Simulation summary

Compound, Symmetry, Theory, Result
ZnAuPdY, R3m, DFT-r2SCAN, "unscreened Drude ħω_p 5.94 eV; minimum principal-axis bare plasma energy ħω_p,min 4.17 eV; lowest-energy plasmon 12.12 eV; −ε′/ε″ (633 nm) 0.76; αs (opaque sample) 32 %; luminous transmittance of a 10 nm thick film 41 %"
In₃Ir₅, Cmmm, DFT-r2SCAN, "unscreened Drude ħω_p 3.82 eV; minimum principal-axis bare plasma energy ħω_p,min 3.00 eV; lowest-energy plasmon 16.84 eV; −ε′/ε″ (633 nm) 0.26; αs (opaque sample) 37 %; luminous transmittance of a 10 nm thick film 22 %"
Pd₂MgLa₃, P4/mmm, DFT-r2SCAN, "unscreened Drude ħω_p 3.95 eV; minimum principal-axis bare plasma energy ħω_p,min 3.71 eV; lowest-energy plasmon 10.55 eV; −ε′/ε″ (633 nm) 0.02; αs (opaque sample) 42 %; luminous transmittance of a 10 nm thick film 29 %"
IrZrMg₂, F4̄3m, DFT-r2SCAN, unscreened Drude ħω_p 2.86 eV; lowest-energy plasmon 13.50 eV; αs (opaque sample) 51 %; luminous transmittance of a 10 nm thick film 15 %; average interband ε₂ between 800 and 2500 nm 15